DFT results

Mg$_5$HgSe$_3$Te$_3$ (space group #156) by SevenNet-l3i5 (machine-learned potential) -> elastic tensor component C$_{44}$ 12.29 GPa, Poisson's ratio from the Hill-averaged bulk and shear moduli 0.334, aggregate compressional wave velocity V$_P$ 3.620 km s⁻¹, S-wave velocity of the polycrystalline material 1.810 km s⁻¹, Debye temperature from elastic constants 191.9 K
ordered Cr$_4$In$_{0.5}$Ga$_{0.5}$ (space group #83) by PET-OMat-S (machine-learned potential) -> atomic volume 12.7 Å³/atom
Ba$_2$Y$_2$Sn$_2$O (space group #139) by OFR2 -> ΔE$_f$ -1.51 eV per atom
Ca$_2$MgMoO$_6$ (space group #12) by PET-OMat-S (machine-learned potential) (remark: without LO-TO splitting) -> ω$_{max}$(Γ) 768 cm-1
MnLi$_2$SiTe$_4$ (space group #121) by DFT-HSE06 -> magnetic moment 0.62 μB/atom
FeSn$_4$ (space group #124), +0.5% isotropic strain within the (001) plane by N12 -> average DOS within approximately ±0.2 eV of the Fermi level 0.465 states/eV per atom
Mn$_2$N (space group #60), ISPIN = 1 by DFT-PBEsol -> unit-cell parameter a 4.453 Å, lattice parameter b 5.218 Å, cell parameter along the c axis 4.557 Å, ρ$_{calc}$ 7.773 g/cm³, mean NN distance 1.857 Å; vs lab value: Mn2N (phase not stated): density 6.51 g/cm³ (X-ray)
Zr3Se2Te4 (space group P-3m1), -0.75% biaxial strain in the (0001) plane by HSE06+D3(BJ) -> average DOS within approximately ±0.2 eV of the Fermi level 0.216 states/eV per atom, E$_{strained}$ − E$_{unstrained}$ 0.934 meV atom⁻¹, mean biaxial stress (tension positive) -0.744 GPa